DFT results

We ran perturbation theory (r2SCAN) on ordered Mg0.5Hg0.5Te (No. 122) (temperature: 900, bands: hse06, carriers: electrons, doping: 19) and found that its clamped-ion permittivity ε_∞ used for AMSET transport calculations is 7.7.
When La3AlTe6 (No. 36) is calculated with perturbation theory (r2SCAN), the clamped-ion permittivity ε_∞ used for AMSET transport calculations is 8.0.
When CuTaS3 (No. 62) is calculated with perturbation theory (r2SCAN), the clamped-ion permittivity ε_∞ used for AMSET transport calculations is 11.0.
When YVO2(SeO3)2 (No. 14) is calculated with perturbation theory (r2SCAN), the clamped-ion permittivity ε_∞ used for AMSET transport calculations is 3.2.
When Bi2S3 (No. 62) is calculated with perturbation theory (r2SCAN), the clamped-ion permittivity ε_∞ used for AMSET transport calculations is 11.9.
When CsAg(SeO4)2 (No. 12) is calculated with perturbation theory (r2SCAN), the clamped-ion permittivity ε_∞ used for AMSET transport calculations is 3.9.
We ran perturbation theory (r2SCAN) on ordered ZnTe0.5S0.5 (No. 8) and found that its clamped-ion permittivity ε_∞ used for AMSET transport calculations is 6.8.
We ran perturbation theory (r2SCAN) on BiGeTe3 (No. 162) and found that its clamped-ion permittivity ε_∞ used for AMSET transport calculations is 14.8.
We ran perturbation theory (r2SCAN) on CuMg2GaSe4 (No. 82) (temperature: 600, bands: hse06, carriers: electrons, doping: 19) and found that its clamped-ion permittivity ε_∞ used for AMSET transport calculations is 6.0.
When ordered Mg0.25Cd0.5Zn0.25Te (No. 82) is calculated with perturbation theory (r2SCAN), the clamped-ion permittivity ε_∞ used for AMSET transport calculations is 6.8.
When Sb2Te2S (R-3m) is calculated with perturbation theory (r2SCAN), the clamped-ion permittivity ε_∞ used for AMSET transport calculations is 23.5.
When GaS2 (P-1) is calculated with perturbation theory (r2SCAN), the clamped-ion permittivity ε_∞ used for AMSET transport calculations is 5.4.
When Cu2Ga2SeS3 (C2) (temperature: 900, bands: hse06, carriers: holes, doping: 19) is calculated with perturbation theory (r2SCAN), the clamped-ion permittivity ε_∞ used for AMSET transport calculations is 7.9.
We ran perturbation theory (r2SCAN) on K2Mg3SiP4 (No. 72) (temperature: 900, bands: hse06, carriers: holes, doping: 19) and found that its clamped-ion permittivity ε_∞ used for AMSET transport calculations is 5.5.
When pyrochlore Y2Hf2O7 is calculated with perturbation theory (r2SCAN), the clamped-ion permittivity ε_∞ used for AMSET transport calculations is 4.2.
When ordered Mg0.5Hg0.5Te0.5Se0.5 (No. 160) is calculated with perturbation theory (r2SCAN), the clamped-ion permittivity ε_∞ used for AMSET transport calculations is 7.7.